ωB97X-D3(BJ) run on the transition state of the gas-phase reaction RuCp2 + Si(OH)(NH2)3 → Ru(OSi(NH2)3)Cp + CpH, singlet path; second reactant: a molecular model of a silanol on nitride; surface modeled: silicon nitride (remark: another of the model's groups binds in the highest saddle, which may lie too low) finished: Ru-C distance (breaking bond) = 2.39 Å, Ru-C Mayer bond order (breaking bond) = 0.85, H-O distance (breaking bond) = 1.24 Å, H-O Mayer bond order (breaking bond) = 0.38, Ru-O distance (forming bond) = 2.18 Å, Ru-O Mayer bond order (forming bond) = 0.37
r2SCAN+rVV10 run on freestanding HfO2 membrane with (001) faces and 6 cation layers, derived from the polar oIII polymorph (Pca2_1), c is the polar axis, 2 O per 26 Å² exchanged for F on each surface (2 F per O), faces assigned from the as-cleaved polarization (remark: not checked against measurements; the film left that phase as it relaxed, and what it became depends on the search) finished: mean cation Bader charge in cation layer 1 (counted from the polarization's positive face) = 2.75 e, mean cation Bader charge in cation layer 2 (counted from the polarization's positive face) = 2.65 e, mean cation Bader charge in cation layer 3 (counted from the polarization's positive face) = 2.65 e, mean cation Bader charge in cation layer 4 (counted from the polarization's positive face) = 2.65 e, mean cation Bader charge in cation layer 5 (counted from the polarization's positive face) = 2.65 e, mean cation Bader charge in cation layer 6 (counted from the polarization's positive face) = 2.75 e
r2SCAN-D4/SMD//B3LYP-D4 run on reaction in water of the HF2⁻ anion with the silicon nitride model compound Si(NH2)2F-NHSiH3 to break the Si–N bond, no further explicit waters, etchant at 1 mol/L, associative path (remark: this method missed its lab check; the change with temperature is unreliable; probably overstates the barrier, as another protonated group would leave first; with so few waters the separated reactants lie too high, so the etchant seems too reactive; ωB97M-V's Si-N barriers are far below those from measured etch rates) finished: log10 of the Eyring rate per bond in s⁻¹ (80 °C, 1 mol/L of etchant) = 4.7
r2SCAN+rVV10//rev-vdW-DF2 run on CoP2 (P21/c, #14) (remark: not checked against measurements) finished: formation energy (from solid Co and black phosphorus) = -0.55 eV per atom
r²SCAN run on Co segregated at the fcc Ir Σ5 (210)[001] symmetric tilt GB, substitutional at Ir site, 3.03 solute atoms/nm² finished: shortest Co-Ir distance = 2.35 Å, Bader charge of the Co solute = 0.56 e, expansion normal to the boundary, relative to the clean one = -0.12 Å, magnetic moment of the Co solute = 1.97 μB
r²SCAN run on amorphous In-Ga-Zn oxide (In:Ga:Zn = 1:3:6), Zn atom (bonded to 3 O; 1.44 Å from the defect) at an O vacancy holding one H (charge -1; as H on metal; the missing O was bonded to 1 Ga and 3 Zn; nearest metals Zn at 1.4 Å, Zn at 1.4 Å, Zn at 1.6 Å, Zn at 3.4 Å and Zn at 3.4 Å) (remark: such values missed their lab check; a learned potential made the glass; metals trap two of the electrons, and in HSE06 such forms are almost never as stable as charge +1) finished: quadrupole coupling C_Q of ⁶⁷Zn = 21.4 MHz, field-gradient asymmetry η = 0.70
PBEsol on HSE06 geometries run on 4H-SiC, complex of boron at the carbon position and a carbon self-interstitial, 4H polytype, charge 0, spin 1/2, on the quasi-cubic site of C, about Cs symmetry, nucleus: Si with 3 C at 1.86 to 1.88 Å and 1 B at 1.90 Å, 2.56 Å from the atom with the most spin (remark: this charge is never the stable one; the isotropic part lacks core polarization) finished: isotropic ²⁹Si hyperfine coupling a = -129 MHz, axial ²⁹Si hyperfine coupling b (A∥ = a + 2b) = -12.5 MHz
RPBE on r2SCAN geometries run on α-quartz SiO2(0001) with 9.7 geminal silanols per nm², then modified (OH replaced by F: 6.3 per nm²), recoil ejection of SiF2 from the surface, 1.44 nm² cell, 0 K, initial velocity along the outward normal given to the whole SiF2 unit, which is anchored by 2 Si-O bonds and whose Si sits 1.28 Å below the top atom (remark: not checked against measurements) finished: frozen-atom removal energy (to take neutral SiF2 far away with every atom frozen) = 9.24 eV
LDA run on polar Pca2₁ phase of ZrO2 with 6.25 cat.% Gd and F on 3.12% of anion sites, zero external stress, random alloy modelled by one Zr30Gd2O62F2 SQS (remark: not checked against measurements) finished: Hill bulk modulus = 220 GPa, Hill shear modulus = 104 GPa
ωB97M-V//ωB97X-D3(BJ) run on gas-phase dissociation Cu(hfac)(vtms)⁻ → Cu(vtms)⁻ (as loosely held pieces) + hfac, hfac: hexafluoroacetylacetonato, vtms: vinyltrimethylsilane (remark: not checked against measurements) finished: dissociation energy at 0 K = 5.54 eV
r²SCAN run on NbB2 (P6/mmm), Ru migration by the interstitial mechanism (remark: not checked against measurements; the ideal crystal is unstable in this method) finished: migration barrier (within the (001) plane) = 3.23 eV, upper bound on the migration barrier (in all three dimensions) = 3.58 eV, solution energy at the highest saddle (against bulk Ru) = 9.78 eV, energy of the true interstitial above the lowest form, where it takes a host atom's site = 3.13 eV, migration barrier as a true interstitial, never resting on a host atom's site = 0.11 eV
HSE06 ΔSCF on r2SCAN+rVV10 geometries run on clean AlN(10-10), surface Al atom (bonded to 3 N, and to O of the adsorbate; level with the adsorbate-free surface's top heavy atom) beside intact adsorbed MoO2Cl2, adsorbate coverage of 1.08 per nm² (remark: its lab check passed, but had no case like this; partly dissociated, with a bond stretched by over 18%; its calibration, in a metal, may not carry over; at best metastable, as a reacted form is lower) finished: core-level Al 2p3/2 binding energy (from the vacuum level of the adsorbate-free surface, calibrated to one measured line) = 77.75 eV
PBEsol ΔSCF on r2SCAN+rVV10 geometries run on Ru(0001) (clean surface), C atom (in C9H9O3Ru; bonded to 2 H and C, and to Ru of the surface) of the adsorbed product of the step Ru(dmbd)(CO)3 → C9H9O3Ru* + H* (Ru(dmbd)(CO)3 dissociates at a C-H bond of one of the diene's methyls; dmbd = 2,3-dimethylbutadiene), adsorbate coverage of 0.99 per nm² (remark: not checked against measurements; the product may have lower forms) finished: core-level C 1s binding-energy shift (relative to C bonded to 2 H, C and Ru in gaseous Ru(dmbd)(CO)3, after adding the adsorbate-free surface's work function) = -1.15 eV
harmonic transition-state theory on r2SCAN+rVV10//rev-vdW-DF2 run on Ti(CH3C(CH2)CH3)(CH3)Cl2(ad) → Ti(CH3)Cl2(ad) + CH3C(CH2)CH3(ad) on Al3Ti(110) (Al-terminated) (remark: the same calculation in rev-vdW-DF2 missed its lab check on barriers; may include the slab's own magnetism; the saddle is mainly another motion than the bond's breaking) finished: log10 of the backward rate constant in s⁻¹ (300 °C, per site at unit coverages) = 4.3
ωB97M-V//ωB97X-D3(BJ) run on gas-phase dissociation Rh(hfac)(CO) → Rh(hfac) + CO, hfac: hexafluoroacetylacetonato (remark: not checked against measurements; far from the other functionals; a ground state's spin is unsure) finished: bond dissociation energy at 0 K = 1.88 eV
LDA run on polar orthorhombic ZrO2 (No. 29) with 6.25% of the anions replaced by N and 3.12% of the O sites vacant to balance charge, Zr32O58N4 cell at its equilibrium lattice parameters (remark: not checked against measurements; the polar phase is strongly distorted; a more distorted form of the stress-free polar phase is lower) finished: lattice constant a = 5.160 Å, lattice constant b = 5.041 Å, lattice constant c = 5.060 Å